Computed values

## ordered Ti2CGe0.5Sn0.5 (#187), (11-20) slab, 7.8 Å slab
HSE06 hybrid DFT results
density of states N(E) averaged over approximately E_F ± 0.2 eV: 0.346 states/eV per atom

## Ga2PtIrBa (#129), (100) slab, 10.9 Å slab
r2SCAN meta-GGA results
density of states N(E) averaged over approximately E_F ± 0.2 eV: 0.449 states/eV per atom

## CuAuLa2 (#31), (110) slab, 7.9 Å slab
r2SCAN+rVV10 results
density of states N(E) averaged over approximately E_F ± 0.2 eV: 0.898 states/eV per atom

## SnZnNb4C2 (#187), (11-20) slab, 7.9 Å slab
r2SCAN meta-GGA results
density of states N(E) averaged over approximately E_F ± 0.2 eV: 0.609 states/eV per atom

## RhMnZr2 (#123)
HISS results
remark: doubtful
density of states N(E) averaged over approximately E_F ± 0.2 eV: 0.224 states/eV per atom

## beta-MoGe2 (I4/mmm), (100) surface, 6.6 Å film
r2SCAN meta-GGA results
density of states N(E) averaged over approximately E_F ± 0.2 eV: 0.743 states/eV per atom

## La6Co2N (C2/m), (010) surface, 3.8 Å film
r2SCAN meta-GGA results
density of states N(E) averaged over approximately E_F ± 0.2 eV: 1.137 states/eV per atom

## Ag5Cu4 (I4/mmm)
BEEF-vdW results
density of states N(E) averaged over approximately E_F ± 0.2 eV: 0.303 states/eV per atom

## Ni6CoHf2, (001)-oriented film, ~12 Å thick, indexed on the ordered crystal's axes
r2SCAN meta-GGA results
density of states N(E) averaged over approximately E_F ± 0.2 eV: 0.929 states/eV per atom
spin polarization P close to the Fermi level: -34.37 %
highest spin moment of any atom: 1.356 Bohr magnetons

## Al2CuPtRu2 (#65)
HSE06 hybrid DFT results
density of states N(E) averaged over approximately E_F ± 0.2 eV: 0.480 states/eV per atom

## VMo4Si3 (I4/mcm), (101) surface, 6.4 Å film
DFT (PBEsol) results
density of states N(E) averaged over approximately E_F ± 0.2 eV: 0.855 states/eV per atom

## Co2LaAs2 (#139), (101) slab, 3.7 Å slab
optB86b-vdW results
density of states N(E) averaged over approximately E_F ± 0.2 eV: 0.941 states/eV per atom
spin polarization P close to the Fermi level: -66.25 %
highest spin moment of any atom: 0.414 Bohr magnetons

## RuNi2Cu2 (R-3m), (11-20) surface, 6.4 Å film
HSE06 hybrid DFT results
density of states N(E) averaged over approximately E_F ± 0.2 eV: 0.337 states/eV per atom
spin polarization P close to the Fermi level: -32.59 %
highest spin moment of any atom: 1.211 Bohr magnetons

## PdRhSrP2 (#119), (100) slab, 4.1 Å slab
r2SCAN+rVV10 results
density of states N(E) averaged over approximately E_F ± 0.2 eV: 0.607 states/eV per atom

## FeLaCN (#129), (100) slab, 5.4 Å slab
BLYP results
density of states N(E) averaged over approximately E_F ± 0.2 eV: 0.706 states/eV per atom
spin polarization P close to the Fermi level: -12.37 %
highest spin moment of any atom: 2.078 Bohr magnetons

## ordered Sr0.5Ca0.5AuGa (#164)
vdW-DF3-opt2 results
density of states N(E) averaged over approximately E_F ± 0.2 eV: 0.571 states/eV per atom

## Ag3Au (#12), (010) slab, 8.6 Å slab
r2SCAN+D3(BJ) results
density of states N(E) averaged over approximately E_F ± 0.2 eV: 0.289 states/eV per atom

## CuAgBaSb2 (#129), (100) slab, 7.1 Å slab
DFT (PBEsol) results
density of states N(E) averaged over approximately E_F ± 0.2 eV: 0.443 states/eV per atom

## IrMnHf2 (#123)
DFT-LDA results
remark: doubtful
density of states N(E) averaged over approximately E_F ± 0.2 eV: 0.282 states/eV per atom
avg. Fermi velocity v_F: 2.655 10⁵ m/s

## La4Ir2Rh (C2/m)
HSE12s results
density of states N(E) averaged over approximately E_F ± 0.2 eV: 0.516 states/eV per atom

## Bi2Ti (#70), (100) slab, 7.2 Å slab
r2SCAN+SOC results
density of states N(E) averaged over approximately E_F ± 0.2 eV: 0.740 states/eV per atom

## Mn2Co4Ga2C (I4/mmm)
DFT (PBEsol) results
density of states N(E) averaged over approximately E_F ± 0.2 eV: 0.586 states/eV per atom
spin polarization P close to the Fermi level: -12.02 %
Hill-averaged shear modulus G_H: 97.73 GPa
E_Hill: 254.2 GPa
elastic tensor component C11: 335.9 GPa
elastic tensor component C12: 108.4 GPa

## CuIr2Sc3 (#65), (100) slab, 6.8 Å slab
HSE06 hybrid DFT results
density of states N(E) averaged over approximately E_F ± 0.2 eV: 0.555 states/eV per atom

## Pt2LaSrAs2 (#164), (11-20) slab, 8.6 Å slab
DFT (PBEsol) results
density of states N(E) averaged over approximately E_F ± 0.2 eV: 0.809 states/eV per atom